Calculated properties

alpha-quartz GeO₂ (P3₁21, no. 152), Cd_{Ge} center by DD-RSH-CAM -> r_min(Cd–O), charge state q = +4 2.16 Å, displacement of Cd from the lattice site in charge state +4 2.36 Å, r_min(Cd–O), charge state q = +3 1.99 Å, displacement of Cd from the lattice site in charge state +3 2.12 Å, r_min(Cd–O), charge state q = +1 2.00 Å, displacement of Cd from the lattice site in charge state +1 1.60 Å
ordered Hf₀.₅Zr₀.₅O₂ (Cmmm, no. 65), Cd_{Hf} center by DFT-r2SCAN -> r_min(Cd–O), charge state q = -1 2.19 Å, displacement of Cd from the lattice site in charge state -1 0.08 Å
MgAl₂O₄ spinel (Fd3̄m, no. 227), Cd_{Mg} center by DFT-r2SCAN -> r_min(Cd–O), charge state q = +1 2.05 Å, displacement of Cd from the lattice site in charge state +1 0.05 Å